formula, case, method, remark, "core-level Zr 3d5/2 binding energy (from the vacuum level of the adsorbate-free surface, calibrated to one measured line) [eV]"
clean monoclinic ZrO₂(-111) surface, "surface Zr atom (bonded to 6 O, and to O of the adsorbate; 1.1 Å below the adsorbate-free surface's top heavy atom; one of 3 alike) beside reacted Ti(OiPr)4 (split into C9H21O3Ti (on O and Zr) and C3H7O (on Zr)), adsorbed at a surface density of 0.56 × 10¹⁴ per cm²", r2SCAN ΔSCF on r2SCAN+rVV10 geometries, "its lab check passed, but had no case like this; its calibration, in a metal, may not carry over; other products may be lower; less sure for a transition metal in a compound", 186.69